## AlSb (F-43m)
PBE results
calculated lowest direct bandgap: 1.294 eV
expt.: smallest direct gap = 2.22 eV (300 K)

## HfPtS4 (P2/m), +0.8% uniaxial strain along [001]
MACE-MPA-0+D3(BJ) (machine-learned potential) results
cell volume per atom: 20.0 Å3/atom

## 2H-WSe2 (P63/mmc), at 6 GPa
rev-vdW-DF2 results
calculated E_gap: 0.66 eV
expt.: WSe2 (2H, P63/mmc) at ambient pressure: band gap = 1.2 eV (bulk, indirect)

## NiCuAl (F-43m), on the lattice of PtCuAl
PW91 results
N(E) within ~0.2 eV of EF: 0.535 states/eV per atom
mean carrier speed at the Fermi energy: 6.522 10⁵ m/s
max. atomic spin moment ms: 0.000 Bohr magnetons

## ordered WS1.2Se0.8 (Cm), -2.4% biaxial strain in the (001) plane, other dimensions held
HSE06@PBE results
calculated lowest direct bandgap: 1.877 eV

## MgMn6Sn6 (P6/mmm), +2% biaxial strain in the (0001) plane
PBEsol results
cell volume per atom: 17.4 Å3/atom

## MgCd2Te3 (P63mc)
PBE results
isotropic shear modulus μ (Hill approximation): 12.55 GPa
Young's modulus (Voigt–Reuss–Hill average): 33.59 GPa
C11: 52.61 GPa
C12: 28.31 GPa
C13: 22.61 GPa

## ordered Cs0.5K0.5Cl (Cmcm)
revPBE+D3(BJ) results
remark: without LO-TO splitting
top zone-centre optical mode: 185 1/cm